DFT results

With LAK on r2SCAN geometries, we obtain for an O atom (bonded to 4 Zn; 3.07 Å from the defect) at interstitial H (charge +1; as a hydroxyl; nearest metals Zn at 2.4 Å, Zn at 2.4 Å, Zn at 2.5 Å, Zn at 2.6 Å and Zn at 2.8 Å) in a-GaZnO (Ga:Zn = 1:5) (remark: such values missed their lab check; a learned potential made the glass; includes a lasting rearrangement of the glass) a NQCC C_Q for ¹⁷O of 3.50 MHz.
Calculations on the Al(CH3)3 adsorbate on the RhAl(110) slab with mixed Al–Rh termination and a pre-existing Cl adlayer of 5.9 atoms/nm² (cell cross-section 1.01 nm^2) with rev-vdW-DF2 (remark: the layer rearranges into a higher form than its reference, and a lower one may exist) yield a smallest bond length between Al of the adsorbate and Rh of the surface of 2.59 Å, a shortest bond between an Al atom of the adsorbate and an Al atom of the surface of 2.68 Å, a smallest bond length between C of the adsorbate and Al of the surface of 2.34 Å, a smallest bond length between C of the adsorbate and Rh of the surface of 2.27 Å and a longest intra-adsorbate Al-C bond length of 2.19 Å.
With hybrid DFT (HSE06), we obtain for a complex of Se replacing P and a H interstitial defect (Se(P)–H(i)) in cubic InP (space group F-43m) (charge-state-specific ground-state geometry) a defect relaxation volume for q = 0 of 10.5 Å^3, a strain derivative of the formation energy in charge state 0 under tensile biaxial strain in the (001) plane of -42 meV/%, a strain sensitivity of the defect formation energy under [110] uniaxial tensile stress, signed minimum over orientations (q = 0) of -22 meV/% and a rate of change of the formation energy with uniaxial-stress tensile strain along [110], q = 0, highest value over orientations of -20 meV/%.
Calculations on a free-standing (101) film of 6 cation layers cut from tetragonal (P42/nmc) Hf0.5Zr0.5O2 (indexed on a 3.6 × 3.6 × 5.2 Å cell, Hf and Zr in alternate planes, with 2 H2O taken up on each face, doped with 1 Ti for Hf per 45 Å² cell, dopants in the middle layers) with r2SCAN+rVV10 (remark: not checked against measurements; the doped film is only metastable; sensitive to the arrangement of H; the k-mesh can miss a band edge) yield a vacuum level minus VBM at the face whose vacuum level was higher before doping of 6.89 eV, an ionisation energy at the face with the lower vacuum level before doping of 6.61 eV, an electron affinity at the face with the higher pre-doping vacuum level of 3.47 eV, an electron affinity at the face with the lower pre-doping vacuum level of 3.19 eV and a theoretical electronic band gap (counting any surface states) of 3.42 eV.
Calculations on Mg on Si's site next to Si on N's site in β-Si3N4 (space group P63/m) (on the N site with 3 Si neighbours at a mean 1.74 Å, net spin 1 μB at charge -2 and 0 μB at charge -3) with hybrid DFT (HSE06) (remark: the pair isn't bound at some charges; such values missed their lab check) yield a Franck–Condon shift d_FC in charge state -2, from the geometry of charge state -3 of 1.15 eV, a S_HR in charge state -2, from the geometry of charge state -3 of 27, an effective phonon energy at charge -2, -2/-3 configuration coordinate of 37 meV, a Franck–Condon shift d_FC in charge state -3, from the geometry of charge state -2 of 1.11 eV, a S_HR in charge state -3, from the geometry of charge state -2 of 23 and an effective phonon energy at charge -3, -2/-3 configuration coordinate of 42 meV.
With hybrid DFT (HSE06), we obtain for the Hf_Si substitutional defect near the interface of Hf0.5Zr0.5O2(100) in its orthorhombic phase on amorphous SiO2 (2.1 Å from interface 2 in a-SiO2, coordinated by 4 O) (remark: one site in one model; its depth differs with its charge; this method missed its lab check) an isotropic 17O hyperfine splitting constant of the atom bearing the most spin density, in the +3 charge state of -50.2 MHz.
Calculations on Br replacing O (Br(O)) in B-O5Ta2 (4e position, CN = 2 (Ta), average neighbour distance 1.91 Å) with DFT (r2SCAN) yield an unpaired-spin count for q = +7 of 0.0.
Calculations on La on Hf's site next to Y on Hf's site in HfSiO4 (space group I41/amd) (charge 0, spin 1, about C1 symmetry, nucleus: Si with 4 O at 1.60 to 1.62 Å, 6.25 Å from the atom with the most spin) with r2SCAN on HSE06 geometries (remark: the defect's images may have set the spin's place; the isotropic part lacks core polarization) yield a ²⁹Si isotropic hyperfine coupling constant of 12.4 MHz and a ²⁹Si anisotropic HFCC A_aniso (A∥ = A_iso + 2A_aniso) of -0.01 MHz.
Calculations on vacancy-mediated migration of Ag in Pt-Al compound PtAl2 (space group Fm-3m) (substitutional on the Al site, paired with an Al vacancy, chemical potentials limited by the elemental phases or spontaneous vacancy formation, competing compounds neglected) with RPBE on r2SCAN geometries (remark: the same calculation in r2SCAN missed its lab check; diffusion in real samples may be far faster) yield an activation energy of diffusion with equilibrium vacancies, Pt-rich of 1.64 eV and an activation energy of diffusion with equilibrium vacancies, Al-rich of 2.96 eV.
With rev-vdW-DF2, we obtain for the reaction 1/2 [Cu(Me-amd)]2(g) + 1/4 O2(g) → Cu(s) + 2/3 HMe-amd(g) + 1/3 CH3NC(CH3)NCO(g) + 1/6 H2O(g) (HMe-amd: N,N'-dimethylacetamidine, Me-amd: N,N'-dimethylacetamidinate) (remark: this method missed its lab check, putting depositions too far uphill) an electronic energy change of the reaction, ΔE of -1.24 eV, a Gibbs free energy of reaction at 200 °C and 1 bar partial pressure of each gas of -1.66 eV, a Gibbs free energy of reaction at 300 °C and 1 bar partial pressure of each gas of -1.74 eV and a Gibbs free energy of reaction at 400 °C and 1 bar partial pressure of each gas of -1.83 eV.
Calculations on the band of the Si-O stretch of O bonded to Al and Si (mixed with the bend of OH bonded to Al and Si; one mode per cell) at the reacting site after the step O-SiMe3* + AlMe2(OiPr) → O-AlMe(OiPr)* + SiMe4 (earlier: SiMe3(NMe2) binds at O-H and loses NMe2 as HNMe2) on OH-terminated α-cristobalite SiO2(101) with 4.9 single Si-OH groups per nm² (supercell cross-section 1.6 nm²) with rev-vdW-DF2 (remark: such values missed their lab check in r2SCAN+rVV10; the product may have lower forms) yield a harmonic frequency of 1075 cm-1.
Calculations on Mn replacing Ti (Mn(Ti)) in CNTi2 (space group I4_1/amd) (alloy with an ordered atomic arrangement) with DFT (r2SCAN) (remark: not checked against measurements) yield a solution energy of Mn relative to bulk Mn and bulk Ti of 3.11 eV.
Calculations on a Ga atom (bonded to 4 O; 3.74 Å from the defect) at an O vacancy (charge 0; the missing O was bonded to 2 Ga and 1 Zn; nearest metals Ga at 1.5 Å, Ga at 1.6 Å, Zn at 3.3 Å, Ga at 3.3 Å and Ga at 3.5 Å) in a-GaZnO (Ga:Zn = 2:1) with LAK on r2SCAN geometries (remark: such values missed their lab check; a learned potential made the glass) yield a ⁷¹Ga quadrupolar coupling constant C_Q of -12.3 MHz.
With r2SCAN molecular dynamics, we obtain for one impact of a neutral 25 eV Kr atom on Mo(110)-(2×1)-O, 0.5 ML O in threefold hollow sites (along the normal, aimed 0.1 Å from the highest Mo atom, closest distance of the line 1.77 Å to O 1.1 Å above the top and 1.78 Å to O 1.1 Å above the top, with the slab at 0 K, depths taken from the host's highest atom, positive beneath, negative above) (remark: one trajectory, not a mean) a potential energy gain after 63.2 fs of 10.83 eV, a potential energy gain after 87.2 fs of 11.46 eV, a potential energy gain after 111.2 fs of 14.28 eV, a potential energy gain after 135.2 fs of 16.44 eV, a potential energy gain after 183.2 fs of 13.93 eV and a potential energy gain after 207.2 fs of 9.99 eV.
Calculations on the gas-phase dissociation TeMe(NHtBu)⁻ → TeMe + NHtBu⁻ with ωB97M-V//ωB97X-D3(BJ) (remark: not checked against measurements) yield a dissociation energy (T = 0 K) of 1.30 eV.
With PBE0-D3(BJ) on r2SCAN+rVV10 geometries, we obtain for one triplet O2 molecule in GeSe2 glass (remark: not checked against measurements; a learned potential made the glass; the search can miss sites where the gas takes an electron or reacts) a median lowest-site insertion energy E_ins (5 cells, free-gas reference, negative = bound) of -0.18 eV.